DFT results

transition-state theory on rev-vdW-DF2//r2SCAN+rVV10 predicts that the reaction O-H* + ZnEt2 → O-ZnEt* + C2H6 (ZnEt2 = diethylzinc) at a full inhibitor layer of aniline (bound by aniline + OH* → C6H6N* + H2O; 4.5 per nm²) on OH-terminated amorphous Al2O3 (7.2 OH nm⁻²) (lateral cell area 1.11 nm², under 10 Pa of gas) (remark: not checked against measurements; one patch of a glass that a learned potential made; the slab has a lower form; with estimated vibrations) has a log10 of the net rate per site in s⁻¹, ignoring competing reactions (150 °C) of -21.7, a log10 of the net rate per site in s⁻¹, ignoring competing reactions (250 °C) of -17.8 and a log10 of the net rate per site in s⁻¹, ignoring competing reactions (350 °C) of -15.1.

transition-state theory on r2SCAN+rVV10 predicts that the reaction [C2H5O]* + HfCl4 → Cl* + [C2H5O]HfCl3 at a full inhibitor layer of ethanol (bound by EtOH → C2H5O* + ½ H2; 5.4 per nm²) on bare (0001) face of cobalt (lateral cell area 1.47 nm², under 10 Pa of gas) (remark: not checked against measurements; a lower path may exist; from a constrained structure, not a true saddle; the top may be a constrained point on the way into the layer; with estimated vibrations) has a log10 of the net rate per site in s⁻¹, ignoring competing reactions (150 °C) of -6.9, a log10 of the net rate per site in s⁻¹, ignoring competing reactions (250 °C) of -5.7 and a log10 of the net rate per site in s⁻¹, ignoring competing reactions (350 °C) of -4.9.

r2SCAN+rVV10 gives the reaction Ru(dmpd)2 → C14H21Ru* + H* (by C-H scission; Ru(dmpd)2 = bis(2,4-dimethylpentadienyl)ruthenium) on bare (111) face of platinum (1.07 nm² periodic slab model) (remark: its electronic state is in doubt) a Bader charge of the reacting C atom at the transition state of -0.17 e and a Bader charge of the reacting H atom at the transition state of 0.05 e.

transition-state theory on rev-vdW-DF2//r2SCAN+rVV10 gives the reaction MoCl5 → MoCl4* + Cl* at a full inhibitor layer of ethanol (bound by EtOH + OH* → C2H5O* + H2O; 3.4 per nm²) on OH-terminated a-WO3 (4.1 OH/nm²) as a model for tungsten native oxide (lateral cell area 1.46 nm², under 10 Pa of gas) (remark: not checked against measurements; one patch of a glass that a learned potential made; the product can fall back, so it assumes a further step that takes 1 s; with estimated vibrations) a log10 of the net rate per site in s⁻¹, ignoring competing reactions (250 °C) of -4.7, a log10 of the net rate per site in s⁻¹, ignoring competing reactions (400 °C) of -6.6 and a log10 of the net rate per site in s⁻¹, ignoring competing reactions (550 °C) of -7.9.

rev-vdW-DF2//r2SCAN+rVV10 predicts that bis(ethylcyclopentadienyl)ruthenium adsorbed on bare cubic TaN(100), distorted (1.54 nm² cell) (remark: not checked against measurements; a structure isn't fully relaxed; its electronic state is in doubt; the ideal slab's distortion is peculiar to this cell) has a molecular adsorption energy (negative if bound) of -0.90 eV.

r2SCAN+rVV10 predicts that bis(cyclopentadienyl)dihydridomolybdenum adsorbed on bare (110) face of molybdenum (1.12 nm² periodic slab model) (remark: the adsorbed molecule has a nearly broken bond) has a shortest distance from the molecule's Mo to the surface's Mo of 2.64 Å.

transition-state theory on rev-vdW-DF2//r2SCAN+rVV10 gives the reaction Hf(NMe2)4 → C8H23HfN4* + H* (by C-H scission; Hf(NMe2)4 = tetrakis(dimethylamido)hafnium) at a full inhibitor layer of pinacolborane (bound by HBpin → BC6H12O2* + ½ H2; 2.7 per nm²) on bare (110) face of tungsten (lateral cell area 1.48 nm², under 10 Pa of gas) (remark: not checked against measurements; a product has no bond to the surface, and might desorb; with estimated vibrations) a log10 of the reverse rate constant in s⁻¹ (250 °C) of -1.1.

transition-state theory on optB88-vdW//r2SCAN+rVV10 predicts that bis(ethylcyclopentadienyl)ruthenium adsorbed on a full inhibitor layer of phenol (bound by phenol → C6H5O* + H*; 1.7 per nm²), less one molecule per cell, on amorphous Si3N4 with 4.3 NH2 and 4.3 NH per nm² (1.16 nm² cell, gas at 10 Pa) (remark: not checked against measurements; one patch of a glass that a learned potential made; the slab has a lower form; with estimated vibrations) has a log10 of the equilibrium fractional coverage by the intact molecule, ignoring reactions (250 °C) of -0.8.

r2SCAN+rVV10 predicts that tricarbonyl(trimethylenemethane)ruthenium adsorbed on a full inhibitor layer of (dimethylamino)trimethylsilane (bound by SiMe3(NMe2) → SiC5H14N* + ½ H2; 2.0 per nm²), less one molecule per cell, on bare Cu(100) (1.01 nm² cell) has a shortest distance from the molecule's C to the surface's Cu of 2.00 Å, a height of the precursor's Ru above the undisturbed layer's top heavy atom of -2.4 Å and a net Bader charge of the adsorbed molecule of -1.10 e.

transition-state theory on HSE06-D3(BJ)//r2SCAN+rVV10 gives the reaction Si-H* + MoO2(acac)2 → Si-(MoO2(acac)2·H)* (MoO2(acac)2 = bis(acetylacetonato)dioxomolybdenum) on Si(100) (2×1) reconstructed surface with every dimer atom capped by one H (lateral cell area 2.36 nm², under 10 Pa of gas) (remark: r2SCAN+rVV10 missed its lab check on sticking probabilities; a spin crossing wasn't calculated; the path was followed in a higher electronic state) a Arrhenius activation energy of the reaction from the adsorbed state (250 °C) of 1.09 eV, a log10 of the rate constant of the reaction from the adsorbed state in s⁻¹ (250 °C) of 1.3, a log10 of the reverse rate constant in s⁻¹ (250 °C) of -8.3 and a log10 of the reaction probability per collision (250 °C) of -7.6.

r2SCAN+rVV10 gives an inhibitor layer of p-toluidine (bound by toluidine + OH* → C7H8N* + H2O) on amorphous HfO2 with 6.7 OH per nm² (1.19 nm² cell) (remark: this method missed its lab check on layers' densities and losses; one patch of a glass that a learned potential made) a reaction energy per added molecule (from 0 to 0.8 per nm²) of 0.21 eV.

transition-state theory on optB88-vdW//r2SCAN+rVV10 gives the reaction MoF5* + H2 → MoHF4* + HF on amorphous MoO3 with 4.1 OH per nm² (a model of molybdenum's native oxide) on which MoF6 has reacted with a surface O-H* to give O-MoF5* and HF (lateral cell area 1.46 nm², under 10 Pa of gas) (remark: not checked against measurements; from a constrained structure, not a true saddle; one patch of a glass that a learned potential made; the precursor's own reaction is doubtful; with estimated vibrations) a log10 of the net rate per site in s⁻¹, ignoring competing reactions (150 °C) of -14.6, a log10 of the net rate per site in s⁻¹, ignoring competing reactions (250 °C) of -11.1, a log10 of the net rate per site in s⁻¹, ignoring competing reactions (350 °C) of -8.6 and a log10 of the net rate per site in s⁻¹, ignoring competing reactions (450 °C) of -6.9.

transition-state theory on HSE06-D3(BJ)//r2SCAN+rVV10 predicts that H2 adsorbed on a full inhibitor layer of butanoic acid (bound by nPrCOOH + OH* → C4H7O2* + H2O; 0.7 per nm²) on methylated amorphous SiO2 (a model of SiOCH), with 2.8 Si-CH3 and 1.4 OH per nm² (1.45 nm² cell, gas at 10 Pa) (remark: r2SCAN+rVV10 missed its lab check on layers' densities and losses; one patch of a glass that a learned potential made; the slab may have a lower form) has a log10 of the equilibrium fractional coverage by the intact molecule, ignoring reactions (250 °C) of -6.6.

optB88-vdW//r2SCAN+rVV10 predicts that the reaction Ru(tmm)(CO)3 → Ru(tmm)(CO)2* + CO* (Ru(tmm)(CO)3 = tricarbonyl(trimethylenemethane)ruthenium) on bare TiC(100) (1.21 nm² cell) (remark: not checked against measurements) has a reaction energy (from the separated reactants to the adsorbed products, with the surface annealed) of -1.11 eV.

optB88-vdW//r2SCAN+rVV10 predicts that the reaction Hf(NMe2)4 → C8H23HfN4* + H* (by C-H scission; Hf(NMe2)4 = tetrakis(dimethylamido)hafnium) at a full inhibitor layer of 1-hexene (bound by BuCHCH2 → C6H11* + ½ H2; 4.4 per nm²) on bare (0001) face of ruthenium (1.57 nm² periodic slab model) (remark: not checked against measurements; the inhibitors move aside, over an unknown barrier) has a transition-state energy (relative to the separated reactants) of 1.82 eV, an activation barrier (from the adsorbed state) of 2.78 eV, a shift of the transition-state energy by the inhibitor (inhibited less uninhibited surface, each at its best site) of 4.55 eV and a reaction energy (from the separated reactants to the adsorbed products) of 1.19 eV.

HSE06-D3(BJ)//r2SCAN+rVV10 predicts that the reaction Ru(acac)(CO)2* + H2 → RuH(CO)2* + Hacac on amorphous Ta2O5 with 4.7 OH per nm², carrying the product of O-H* + Ru(acac)2(CO)2 → O-Ru(acac)(CO)2* + Hacac (1.27 nm² periodic slab model) (remark: not checked against measurements; a lower path may exist; one patch of a glass that a learned potential made; the precursor's own reaction is doubtful; the reference surface relaxed to a lower form; the slab has a lower form) has an activation barrier (from the adsorbed state) of 1.70 eV and a transition-state energy (relative to the separated reactants) of 1.59 eV.